First-principles data

With harmonic transition-state theory on rev-vdW-DF2, we obtain for the reaction Mo(CH2CHCH2)Cp(CO)2* → Mo(CH2CHCH2)(CO)2* + (Cp)* on Mo(110) precovered with 1.7 (Cp) per nm² (1.75 nm² cell) (remark: this method missed its lab check on clean surfaces' barriers; an adsorbed state may be short-lived; a lower path may have been missed; only an estimate, as no saddle converged; may be too fast, as any rise to the separated fragments isn't counted; DFT didn't follow the whole path) a decadic logarithm of the forward rate coefficient in s⁻¹ at 200 °C of -11.8, a decadic logarithm of the forward rate coefficient in s⁻¹ at 300 °C of -7.1 and a decadic logarithm of the forward rate coefficient in s⁻¹ at 400 °C of -3.8. Calculations on the reaction cyclo[C(CH3)N(CH3)SiN(CH3)]* → SiN(C(CH3)(NCH3))(CH3)* on Ru(10-11) with harmonic transition-state theory on r2SCAN+rVV10//rev-vdW-DF2 (remark: the same calculation in rev-vdW-DF2 missed its lab check on barriers) yield a decadic logarithm of the forward rate coefficient in s⁻¹ at 200 °C of 11.3, a decadic logarithm of the forward rate coefficient in s⁻¹ at 300 °C of 11.6, a decadic logarithm of the forward rate coefficient in s⁻¹ at 400 °C of 11.8 and a log10 of the reverse rate constant in s⁻¹ at 300 °C of 4.8.